First-principles data

Task: estimate the r2SCAN meta-GGA result for Au substituting for Cd (site 4 of 4) in Cd4ZnS4Te in R3m (1 in 16).
Answer: energy of substitution 2.36 eV

Q: What does B1WC give for a substitutional manganese impurity at the tellurium site (MnTe) in InSiTe3 in P-31m, trigonal (1 in 18)?
A: The net spin magnetisation per cell is 3 μB and the max. atomic spin moment m_s is 4.080 μB.

Q: What does r2SCAN+SOC give for Ru2GaB in C2/c, monoclinic?
A: The density of electronic states g(E) within roughly 0.4 eV on either side of the Fermi level is 0.394 states/eV per atom.

Q: What does r2SCAN+SOC give for Cl substituting for Se in PtBi2Se in R-3m (1 in 7) (remark: doubtful: it includes the strain energy of another functional's geometry)?
A: The energy of substitution is -1.05 eV.

Task: estimate the r2SCAN-L result for a substitutional nitrogen impurity at the sulfur site (NS) in AuAg2S2 in I4/mmm, tetragonal (1 in 10) (remark: doubtful: it includes the strain energy of another functional's geometry).
Answer: energy of substitution 3.20 eV

Q: What does HISS give for a (010) film of MgCd4Se5 (about 9 Å thick ({110} on the underlying cubic axes), with Te for the outermost Se)?
A: The E_vac − E_VBM is 6.08 eV.

Task: estimate the HSE06 hybrid DFT result for Cs2K4I5Br in Amm2, orthorhombic.
Answer: formation enthalpy -1.72 eV per atom

Task: estimate the DFT (PBEsol) result for Hf4MnFe3 in P4/mmm, tetragonal.
Answer: a 3.100 Å and c-axis lattice parameter 12.42 Å

Q: What does BEEF-vdW give for a neutral vacancy on the sulfur sublattice (VS) in FrAg3S2 in P-3m1, trigonal (36-atom cell)?
A: The calculated largest eigenvalue gap in the neighborhood of the Fermi level is 2.141 eV and the calculated HOMO-LUMO gap is 2.141 eV.

Q: What does MGGAC give for Bi substituting for P (site 1 of 3) in α-Zn3P2 in P42/nmc (1 in 16)?
A: The calculated largest eigenvalue gap in the neighborhood of the Fermi level is 0.809 eV and the calculated HOMO-LUMO gap is 0.809 eV.
Measurements on undoped Zn3P2 (P42/nmc) find a band gap of 1.5 eV.

Task: estimate the TASK result for a neutral vacancy on the titanium sublattice (VTi) in MgLu2TiO6 in P21/c, monoclinic (40-atom cell).
Answer: calculated largest eigenvalue gap in the neighborhood of the Fermi level 3.369 eV and calculated HOMO-LUMO gap 0.242 eV

Task: estimate the mBEEF result for a (001)-oriented ZrNbSb surface in I4/mmm, tetragonal (14.9 Å film) (remark: doubtful: it includes the strain energy of another functional's geometry).
Answer: surface formation energy 0.96 J m⁻²

Q: What does DFT (PBEsol) give for CsKCdPbO4 in P2/m, monoclinic?
A: The CBM effective mass is 0.34 m0.

Task: estimate the DFT (PBEsol) result for SrSn2Se3 in P-3m1, trigonal (remark: without LO-TO splitting).
Answer: ω_max(Γ) 164 1/cm

Q: What does r2SCAN+D3(BJ) give for a substitutional chlorine impurity at the sulfur site (ClS) (site 2 of 4) in ZrMo3S8 in Imm2, orthorhombic (1 in 16)?
A: The a is 3.246 Å, the lattice parameter b is 24.57 Å, the c-axis lattice parameter is 5.678 Å, the average bond length at the dopant site (3 nearest neighbors) is 2.546 Å and the change in average atomic volume is 0.272 %.

Task: estimate the r2SCAN meta-GGA result for a substitutional ruthenium impurity at the aluminum site (Ru_{Al}) (site 2 of 2) in D022 VAl3 (1 in 27).
Answer: a 3.738 Å, c-axis lattice parameter 8.268 Å, average bond length at the dopant site (12 nearest neighbors) 2.698 Å and change in average atomic volume -0.015 %

Task: estimate the rVV10 result for a substitutional chromium impurity at the selenium site (CrSe) (site 1 of 2) in ε-InSe (1 in 16).
Answer: net spin magnetisation per cell 4 μB and max. atomic spin moment m_s 3.864 μB

Task: estimate the DFT-LDA result for TaRuAu in I4mm, tetragonal (remark: doubtful: it includes the strain energy of another functional's geometry).
Answer: formation enthalpy -0.15 eV per atom

Task: estimate the DFT-LDA result for a neutral vacancy on the thallium sublattice (VTl) (3-fold site) in Tl2CuAsO4 in P21, monoclinic (32-atom cell).
Answer: net spin magnetisation per cell 1 μB and max. atomic spin moment m_s 0.220 μB

Task: estimate the vdW-DF3-opt2 result for a (010)-oriented GeS2 surface in Fdd2, orthorhombic (20.7 Å film).
Answer: E_vac − E_VBM 6.37 eV

Task: estimate the r2SCAN meta-GGA result for the (010) surface of LaNbO4 in P2/c (11.3 Å film).
Answer: conduction band minimum below the vacuum level 3.03 eV

Task: estimate the PET-OMat-S (machine-learned potential) result for Ni3Ag6Sb2 in C2/m.
Answer: Debye characteristic temperature from elastic data 176.5 K

Task: estimate the r2SCAN+D3(BJ) result for a two-dimensional structure of PbCdBr2I2 in C2/m, monoclinic (1 layer).
Answer: energy of cleavage 0.17 J m⁻²

Q: What does LDA+U give for wolframite-type InVO4?
A: The calculated largest eigenvalue gap in the neighborhood of the Fermi level is 1.921 eV and the calculated HOMO-LUMO gap is 1.921 eV.